Calculated properties

| crystal | symmetry | case | functional | remark | result |
|---|---|---|---|---|---|
| t-phase ZrO2 (P42/nmc) with 6.25% Dy (cation-site basis) and 1.56% compensating O vacancies (O-site basis) | - | fully relaxed, single Zr30Dy2O63 SQS | PBEsol | not checked against measurements | mean electronic dielectric constant 5.52 |
| first transition state in the aqueous oxidation of the Si-Si bond of SiH2(OH)-Si(OH)3 (a cluster model of silicon) by HO2⁻ | - | 3 further explicit waters, etchant at 1 mol/L, multistep oxidation; at this point: Si-O forms and H transfer | ωB97M-V/SMD//B3LYP-D4 | - | bond order (Wiberg) of the Si–Si linkage to the departing fragment 0.87; partial charge on the central Si from IAO population analysis 0.76 e; IAO charge q(Si) of the leaving atom 1.49 e; Wiberg index of the developing Si···O bond 0.15 |
| clean CoSi2(111) surface with Si–Co–Si trilayer termination | - | intact adsorbed SiH2(NHtBu)2, surface coverage 0.91 nm⁻² | r2SCAN on r2SCAN+rVV10 geometries | at best metastable, as a reacted form is lower | work function Φ of the adsorbate/substrate system 3.87 eV |
| amorphous In-Zn-O with In:Zn = 1:3 | - | O atom (bonded to 1 In and 4 Zn; 2.92 Å from the defect) at an O vacancy holding two H (charge 0; as two H on metals; the missing O was bonded to 1 In and 3 Zn; nearest metals Zn at 2.1 Å, Zn at 2.1 Å, Zn at 2.3 Å, In at 2.3 Å and Zn at 3.2 Å) | HSE06 on r2SCAN geometries | such values missed their lab check; a learned potential made the glass | ¹⁷O QCC (C_Q) 1.62 MHz |
| P21/c-phase Hf0.5Zr0.5O2 with 3.12% of cation sites Y, 3.12% of cation sites Gd and 1.56% of O sites vacant to compensate charge | - | fully relaxed, single Hf15Zr15YGdO63 SQS | HSE06 | - | ε_r^S (static, mean) 17.9; ε_min^S (static, smallest principal value) 15.5; intermediate principal value of the clamped static dielectric tensor 18.4; largest principal static relative permittivity ε^S 19.9 |
| pre-reaction complex of the gas-phase insertion SiH2Cl2 + SiH2 → SiH2ClSiH2Cl | - | spin singlet | ωB97X-D3(BJ) | - | entropy relative to the separated reactants at 298 K and 1 bar -157.8 J/(mol K); H-Si distance (shortest additional bond between the two reactants) 1.55 Å; H-Si Mayer bond order (shortest additional bond between the two reactants) 0.67; H-Si distance (longest additional bond between the two reactants) 1.94 Å; H-Si Mayer bond order (longest additional bond between the two reactants) 0.24; Hirshfeld charge of the first reactant fragment -0.07 e |
| reaction Rh(MeCp)* → Rh(cyclo[C(CH2)CHCHCHCH])* + H* on Rh(211) | - | - | harmonic transition-state theory on rev-vdW-DF2 | this method missed its lab check on barriers | log10 of the rate constant of the forward reaction in s⁻¹ at 200 °C 8.4; log10 of the rate constant of the forward reaction in s⁻¹ at 300 °C 9.2; log10 of the rate constant of the forward reaction in s⁻¹ at 400 °C 9.8; log10 of the reverse rate coefficient in s⁻¹ per surface site at 300 °C, for unit coverages of the reacting species 5.4 |
| gas-phase reaction e + SbCl4 → SbCl3 + Cl⁺ + 2e | - | - | CCSD(T)//ωB97X-D3(BJ) | not checked against measurements | thermodynamic threshold energy at 0 K 13.73 eV |
| Cl-covered GaAs(110) at a coverage of 3.0 Cl atoms/nm², starting from the clean surface | - | 1.35 nm^2 surface supercell | r2SCAN+rVV10 | a rebuilt layer, which a real surface needn't reach; from a provisional projection | avg. ICOHP (Ga–As back bonds, intact), before modification, surface Ga binding 1 added Cl -5.27 eV; post-modification mean ICOHP of surviving back bonds to As at surface Ga bonded to 1 added Cl -4.72 eV |
| a bilayer of α-In2Se3 (fourfold side down) on α-In2Se3 (fourfold side up) sliding from AcBbA BcCaB to AcBbA CaAbC stacking | - | at +2% biaxial strain, sites lettered from the bottom, anions in capitals | optB86b-vdW | not checked against measurements | monolayer C11^2D 58.5 N/m; monolayer C12^2D 22.1 N/m |
| CH2CHCH2* → CH2CH* + CH2* step on the Ni-terminated (100) facet of δ-Ni2Si, indexed with b < a < c | - | - | optB88-vdW//rev-vdW-DF2 | the same calculation in rev-vdW-DF2 missed its lab check | activation energy (E_a) relative to the adsorbed reactant state 1.28 eV |
| amorphous In-Ga-Zn oxide (In:Ga:Zn = 1:3:2) | - | O atom (bonded to 2 Ga at 1.83 to 1.84 Å), defect-free, quenched sample 3 | HSE06 on r2SCAN geometries | such values missed their lab check; a learned potential made the glass | ¹⁷O QCC (C_Q) 4.55 MHz |
| aqueous cleavage of the Si-O bond of Si(CH(CH3)2)(OH)2-OSiH3 (a cluster model of a low-k film or a silane's monolayer) by HF with H3O⁺ | - | explicit solvation by 3 extra waters, 1 molar etchant in preassociated form, associative channel | r2SCAN-D4/SMD//B3LYP-D4 | this method missed its lab check; in ωB97M-V/SMD it lies below a neighboring minimum, so is no barrier from that side | free energy of the Si–O bond-breaking transition state TS4 relative to the isolated reactants at 25 °C 46.3 kJ/mol |
| outward diffusion of H at the Ru/Si-terminated CsCl-type RuSi(110) surface | - | 1.4 hydrogen atoms nm⁻², deeper (2.15–4.3 Å) to shallow (≤ 2.15 Å) subsurface site, each the most stable in its range, no quantum tunneling | RPBE + harmonic transition-state theory on rescaled rev-vdW-DF2 geometries and vibrations | not checked against measurements | log₁₀(k/s⁻¹) at 200 °C 11.8; log₁₀(k/s⁻¹) at 300 °C 12.0; log₁₀(k/s⁻¹) at 400 °C 12.2 |
| pristine (010) facet of Pnma NiSi (smallest lattice constant b) | - | Si atom (bonded to 2 H and N, and to Ni of the surface) of intact adsorbed trisilylamine, surface coverage 0.89 nm⁻² | RPBE ΔSCF on r2SCAN+rVV10 geometries | not checked against measurements; the thin slab distorts; the surface is metastable, as it has a lower form; partly dissociated, with a bond stretched by over 18%; at best metastable, as a reacted form is lower | Si 2p3/2 binding energy shift relative to Si bonded to 3 H and N in gas-phase SiH3(NSi2H6), with the work function of the adsorbate-free surface added -1.92 eV |
| β-silicon nitride | - | silicon self-interstitial, total magnetization (μB): 1 for q = +3, 0 for q = +2, metastable minimum for q = +2 | r2SCAN | one charge would lose its carrier to a band | offset ΔQ of the potential energy curve minima for charge states +3 and +2 1.90 amu^½ Å; maximum displacement of any atom between the q = +3 and q = +2 geometries 0.27 Å |
| InGaZnO4 in the amorphous state | - | Ga atom (with a share of the trapped electrons; neighbours O at 1.92, 1.96 and 1.97 Å; nearest metal Zn at 2.46 Å; 2.87 Å from the defect) at an O vacancy holding one H (charge -1; as H on metal; the missing O was bonded to 1 In, 2 Ga and 1 Zn; nearest metals Zn at 1.8 Å, Ga at 2.2 Å, Ga at 2.4 Å, In at 2.5 Å and Ga at 2.9 Å) | r2SCAN | such values missed their lab check; a learned potential made the glass; it may ionize in a larger cell; metals trap two of the electrons, and in HSE06 such forms are almost never as stable as charge +1; includes a lasting rearrangement of the glass | ⁷¹Ga QCC (C_Q) -25.1 MHz; quadrupolar asymmetry 0.74 |
| 4H-SiC | P63mc | interstitial Ti, net spin 3 μB at charge +1 and 2 μB at charge 0 | DD-r2SCAN | the spin is unsure | ε(0/1+) − E_v 3.00 eV; E_c − ε(0/1+) 0.50 eV |
| silicon (Si) | - | zinc substitutional, in the q = -2 charge state | HSE06 (partly with r2SCAN force constants) + T-matrix | not checked against measurements | resonant frequency of phonon–defect scattering 2.9 THz |
| bare (100) face of copper | - | MoF6 adsorbed, simulation cell cross-section 1.01 nm² | rev-vdW-DF2//r2SCAN+rVV10 | this method missed its lab check on desorption | molecular adsorption energy (negative if bound) -1.12 eV |
| amorphous SiO2 on amorphous InGaZnO4 (model 2) | - | Zn atom (bonded to 1 N at 1.93 Å and 3 O at 1.99 to 2.18 Å; bonded to the added N; 2.1 Å into the amorphous InGaZnO4 from the interface) at N on O's site with added H (charge 0; 0.6 Å into the amorphous InGaZnO4 from the interface) in a stack | PBEsol ΔSCF on HSE06 geometries | atoms' shifts narrowly missed their lab check; one small model of the interface | Zn 2p BE shift vs. the same atom without the defect 0.03 eV; Zn 2p chemical shift due to initial-state effects, relative to the same atom in the defect-free system 0.16 eV; final-state contribution to the Zn 2p core-level shift relative to the same atom without the defect -0.13 eV |
| thermal ALD MoSi2 (substrate: hexagonal MoSi2(10-11), termination: Si, pulse order: MoF5, SiH3Cl) | - | doses: 10 Pa for 2 s then 100 Pa for 10 s, with 5 s purges | a mean-field microkinetic model on optB88-vdW//rev-vdW-DF2 (worse than guessing on published processes) | this model missed its lab check; some by-products' volatility is assumed; saturation is unsure, as dense layers rebuild the surface; self-limited growth; the amount may depend on the film's assumed reach | net GPC (Mo, 400 °C) 18 atoms/nm²; net GPC (Si, 400 °C) 35 atoms/nm² |
| polar o-ZrO2 with 3.12% of the cations replaced by Mg and 1.56% of the O sites left vacant as compensation | - | (001)-oriented film at +2% epitaxial strain, biaxial, one Zr31MgO63 special quasirandom structure, uniform switching through the Pbcm phase, oxygen ions passing through the cation planes | HSE06 on r2SCAN+rVV10 geometries | not checked against measurements | ferroelectric switching energy barrier 172.9 meV per formula unit |
| the reactant complex of the gas-phase abstraction Ru(CH2CHCHCH2)(PhEt) + H → Ru(cyclo[C(CHCH3)CHCHCHCHCH])(CH2CHCHCH2) + H2 | - | doublet; PhEt: ethylbenzene | ωB97X-D3(BJ) | - | C–H distance (bond broken in the reaction) 1.10 Å; Mayer bond order for the carbon–hydrogen bond that undergoes cleavage in the reaction 0.94; internuclear distance R(H–H) of the bond created by the reaction 4.15 Å; H–H Mayer bond order (bond formed in the reaction) 0.00 |